Calculated properties

| compound | symmetry | system | functional | remark | E<sub>surf</sub> [J/m2] |
|---|---|---|---|---|---|
| Ba<sub>2</sub>MgP<sub>2</sub> | Cmc2<sub>1</sub>, orthorhombic | (100) surface, 6.6 Å film | r2SCAN+SOC | doubtful: it includes the strain energy of another functional's geometry | 0.92 |
| Cs<sub>2</sub>MgCl<sub>4</sub> | I4/mmm, tetragonal | (001) surface, 8.4 Å film | HSE06 | - | 0.07 |
| ZrCd | P4/nmm, tetragonal | (110) surface, 6.5 Å film | HSE06 | doubtful: it includes the strain energy of another functional's geometry | 1.46 |
| strontium zirconium oxide | C2/c, monoclinic | (010) surface, 10.0 Å film | SevenNet-l3i5 (machine-learned potential) | - | 1.03 |
| Rh<sub>7</sub>In<sub>3</sub> | C2/m, monoclinic | (100) surface, 13.7 Å film | r2SCAN+D3(BJ)+SOC | doubtful: it includes the strain energy of another functional's geometry | 2.01 |
| Ca<sub>2</sub>MgRh<sub>2</sub> | P4/mbm, tetragonal | (100) surface, 6.9 Å film | SevenNet-0 (machine-learned potential) | - | 0.67 |
| Rb<sub>2</sub>TiCl<sub>4</sub>Br<sub>2</sub> | I4/mmm, tetragonal | (100) surface, 7.1 Å film | LDA | doubtful: it includes the strain energy of another functional's geometry | 0.15 |
| CoRuP<sub>2</sub> | P2<sub>1</sub>/m, monoclinic | (001) surface, 5.8 Å film | r²SCAN | - | 1.77 |
| In<sub>2</sub>GeTe | I-42d, tetragonal | (110) surface, 9.0 Å film | PET-OMat-S+D3(BJ) (machine-learned potential) | - | 0.50 |
| SrPdF<sub>6</sub> | R-3m, rhombohedral | (11-20) surface, 7.3 Å film | PBEsol | - | 0.16 |
| RhNi<sub>3</sub> | Pm-3m, cubic | (111) surface, 6.2 Å film | HSEsol | doubtful: it includes the strain energy of another functional's geometry | 1.53 |
| CaNiO<sub>3</sub> | I4/mcm, tetragonal | (100) surface, 5.0 Å film | HSE06 | doubtful: it includes the strain energy of another functional's geometry | 0.75 |